Calculated properties

r²SCAN ΔSCF gives a Zn atom (with a share of the trapped electrons; neighbours O at 1.99, 1.99 and 2.02 Å; nearest metal Zn at 2.43 Å; 1.76 Å from the defect) at an O vacancy holding one H (charge -1; as H on metal; the missing O was bonded to 4 Zn; nearest metals Zn at 1.8 Å, Zn at 1.8 Å, Zn at 2.0 Å, Zn at 2.2 Å and Ga at 3.1 Å) in amorphous Ga-Zn oxide (Ga:Zn = 1:2) (remark: not checked against measurements; a learned potential made the glass; it may ionize in a larger cell; metals trap two of the electrons, and in HSE06 such forms are almost never as stable as charge +1; without the cell's charged background, about 0.2 eV higher per unit of positive charge) a core-electron binding energy shift ΔCEBE of Zn 2p from the Zn mean in the defect-free film of -0.58 eV.

HSE06 ΔSCF on r²SCAN geometries predicts that a Zn atom (neighbours O at 1.87, 1.88 and 1.93 Å; nearest metal Zn at 2.88 Å; 2.32 Å from the defect) at an O vacancy (charge +2; the missing O was bonded to 4 Zn; nearest metals Zn at 2.0 Å, Zn at 2.1 Å, Zn at 2.3 Å, Zn at 2.5 Å and Zn at 3.5 Å) in amorphous oxide of In and Zn in the atomic ratio 1:2 (remark: not checked against measurements; a learned potential made the glass; includes a lasting rearrangement of the glass; without the cell's charged background, about 0.2 eV higher per unit of positive charge) has a core-electron binding energy shift ΔCEBE of Zn 2p from the Zn mean in the defect-free film of 0.92 eV.

HSE06 ΔSCF on r²SCAN geometries gives a Zn atom (neighbours O at 1.97, 2.00 and 2.03 Å; H at 1.62 Å; nearest metal Zn at 2.70 Å; 1.62 Å from the defect) at an O vacancy holding one H (charge -1; as H on metal; the missing O was bonded to 2 In and 2 Zn; nearest metals Zn at 2.1 Å, Zn at 2.2 Å, In at 2.5 Å, In at 2.5 Å and In at 3.2 Å) in amorphous In-Zn oxide (In:Zn = 2:1) (remark: not checked against measurements; a learned potential made the glass; the structure isn't a minimum in HSE06; it may ionize in a larger cell; metals trap two of the electrons, and in HSE06 such forms are almost never as stable as charge +1; includes a lasting rearrangement of the glass; without the cell's charged background, about 0.2 eV higher per unit of positive charge) a core-electron binding energy shift ΔCEBE of Zn 2p from the Zn mean in the defect-free film of 0.41 eV.

HSE06 ΔSCF on r²SCAN geometries predicts that a Zn atom (with a share of the trapped electrons; neighbours O at 2.00, 2.09 and 2.17 Å; nearest metal Ga at 2.44 Å; 5.45 Å from the defect) at an O vacancy holding one H (charge -1; as H on metal; the missing O was bonded to 2 Ga and 1 Zn; nearest metals Zn at 1.7 Å, Ga at 1.9 Å, Zn at 2.5 Å, Zn at 3.0 Å and Ga at 3.1 Å) in amorphous oxide of Ga and Zn in the atomic ratio 1:1 (remark: not checked against measurements; a learned potential made the glass; metals trap two of the electrons; includes a lasting rearrangement of the glass; without the cell's charged background, about 0.2 eV higher per unit of positive charge) has a core-electron binding energy shift ΔCEBE of Zn 2p from the Zn mean in the defect-free film of 0.00 eV.

r²SCAN ΔSCF gives a Zn atom (with a share of the trapped electrons; neighbours O at 1.92, 2.03 and 2.11 Å; nearest metal In at 2.56 Å; 1.76 Å from the defect) at an O vacancy with one H 3.7 Å away (charge -1; as H on metal; the missing O was bonded to 2 In and 2 Zn; the metals nearest to the vacant site are Zn at 1.8 Å, In at 2.0 Å, Zn at 2.3 Å, In at 2.7 Å and In at 3.4 Å) in amorphous In-Ga-Zn-O (In:Ga:Zn = 5:1:6) (remark: not checked against measurements; a learned potential made the glass; it may ionize in a larger cell; metals trap two of the electrons, and in HSE06 such forms are almost never as stable as charge +1; without the cell's charged background, about 0.2 eV higher per unit of positive charge) a core-electron binding energy shift ΔCEBE of Zn 2p from the Zn mean in the defect-free film of -0.18 eV.

r²SCAN ΔSCF predicts that a Zn atom (neighbours O at 1.97, 2.10, 2.12 and 2.14 Å; H at 1.65 Å; nearest metal Zn at 2.67 Å; 1.65 Å from the defect) at an O vacancy holding one H (charge -1; as H on metal; the missing O was bonded to 1 In and 3 Zn; nearest metals In at 1.6 Å, Zn at 2.0 Å, Zn at 2.0 Å, Zn at 2.2 Å and Zn at 3.1 Å) in amorphous In-Ga-Zn-O (In:Ga:Zn = 2:1:3) (remark: not checked against measurements; a learned potential made the glass; it may ionize in a larger cell; metals trap two of the electrons, and in HSE06 such forms are almost never as stable as charge +1; without the cell's charged background, about 0.2 eV higher per unit of positive charge) has a core-electron binding energy shift ΔCEBE of Zn 2p from the Zn mean in the defect-free film of -0.12 eV.

HSE06 ΔSCF on r²SCAN geometries predicts that a Zn atom (with a share of the trapped electrons; neighbours O at 1.97 and 2.09 Å; nearest metal Ga at 2.42 Å; 1.5 Å from the defect) at an O vacancy with one H 3.4 Å away (charge -1; as H on metal; the missing O was bonded to 1 Ga and 3 Zn; the metals nearest to the vacant site are Zn at 1.5 Å, Ga at 1.6 Å, Zn at 2.8 Å, Zn at 3.3 Å and Zn at 3.4 Å) in amorphous In-Ga-Zn-O (In:Ga:Zn = 1:1:2) (remark: not checked against measurements; a learned potential made the glass; metals trap two of the electrons, and in HSE06 such forms are almost never as stable as charge +1; without the cell's charged background, about 0.2 eV higher per unit of positive charge) has a core-electron binding energy shift ΔCEBE of Zn 2p from the Zn mean in the defect-free film of 0.62 eV.

r²SCAN ΔSCF gives the nearest metal to an H on metal at an O vacancy holding one H (charge +1) in amorphous In-Ga-Zn oxide (In:Ga:Zn = 3:1:1) (remark: not checked against measurements; a learned potential made the glass; without the cell's charged background, about 0.2 eV higher per unit of positive charge) a Zn 2p core-level shift (CLS) averaged over 6 Zn sites and referenced to the mean Zn binding energy in the defect-free film of 0.31 eV, a ΔE_B(Zn 2p) relative to the Zn average in the defect-free film (minimum of 6 Zn sites) of 0.06 eV and a highest Zn 2p core-level shift among 6 Zn sites, relative to the mean Zn 2p binding energy of the defect-free film of 0.62 eV.

r²SCAN ΔSCF on HSE06 geometries gives a Zn atom (bonded to 3 O at 1.91 to 1.97 Å and 1 F at 2.07 Å; bonded to the added F; 1.5 Å into the amorphous InGaZn4O7 from the interface) at an O vacancy with added F (charge +1; 0.3 Å into the amorphous Al2O3 from the interface) in a stack of bilayer of a-Al2O3 on top of a-InGaZn4O7 (remark: atoms' shifts narrowly missed their lab check; one small model of the interface) a Zn 2p core-level shift relative to the same atom in the defect-free structure of 0.51 eV.

LAK ΔSCF on r²SCAN geometries predicts that a Zn atom (neighbours O at 1.94, 1.97 and 1.97 Å; H at 1.69 Å; nearest metal Zn at 2.90 Å; 1.69 Å from the defect) at two interstitial H from a split H2 (charge 0; as one H on metal and a hydroxyl; the metals nearest to either H are Zn at 1.7 Å, Zn at 1.7 Å, Zn at 2.3 Å, Zn at 2.4 Å and Zn at 2.6 Å) in amorphous In-Zn oxide (In:Zn = 1:5) (remark: not checked against measurements; a learned potential made the glass) has a core-electron binding energy shift ΔCEBE of Zn 2p from the Zn mean in the defect-free film of 0.08 eV.

r²SCAN ΔSCF gives a Zn atom (with a share of the trapped electrons; neighbours O at 1.92, 1.94 and 2.01 Å; nearest metal Zn at 2.47 Å; 4.43 Å from the defect) at interstitial H (charge -1; as a hydroxyl; nearest metals Ga at 2.2 Å, Ga at 2.5 Å, Zn at 2.6 Å, Zn at 2.6 Å and Zn at 2.9 Å) in amorphous oxide of Ga and Zn in the atomic ratio 1:5 (remark: not checked against measurements; a learned potential made the glass; it may ionize in a larger cell; metals trap two of the electrons, and in HSE06 such forms are almost never as stable as charge +1; without the cell's charged background, about 0.2 eV higher per unit of positive charge) a core-electron binding energy shift ΔCEBE of Zn 2p from the Zn mean in the defect-free film of -0.20 eV.

LAK ΔSCF on r²SCAN geometries gives a metal with a share of the trapped electrons at an O vacancy holding one H (charge -1; with two electrons trapped on metals) in amorphous In-Ga-Zn-O (In:Ga:Zn = 1:3:2) (remark: not checked against measurements; a learned potential made the glass; without the cell's charged background, about 0.2 eV higher per unit of positive charge; some sites may ionize in a larger cell; some sites include a lasting rearrangement of the glass; most sites are probably less stable than at charge +1) a ΔE_B(Zn 2p) relative to the Zn average in the defect-free film (minimum of 11 Zn sites) of -0.91 eV, a highest Zn 2p core-level shift among 11 Zn sites, relative to the mean Zn 2p binding energy of the defect-free film of 0.38 eV, a mean Zn 2p binding energy of the 3 sites bound to 2 O minus that of all Zn atoms in the defect-free film of 0.31 eV and a mean Zn 2p binding energy of the 8 sites bound to 3 O minus that of all Zn atoms in the defect-free film of -0.41 eV.